Computed values

Within r2SCAN+rVV10, the removal of one surface atom as TiCl3(g) on TiN(111), with a full layer of O in the places of the next N, after adsorbing 19.4 Cl per nm² (0.93 nm² supercell) (remark: not checked against measurements; a rebuilt layer, which a real surface needn't reach; an upper bound) is found to have an energy required for removal at the least strongly held site found, any ligands being taken from the surface of 3.77 eV.
The removal of one surface atom as Ni(g) on NiAl(110) surface carrying 4.3 adsorbed sulfur atoms per nm², with no adsorbates beforehand (0.92 nm² supercell) was studied in r2SCAN+rVV10 (remark: not checked against measurements; an upper bound), where its energy required for removal at the least strongly held site found, any ligands being taken from the surface equals 5.70 eV.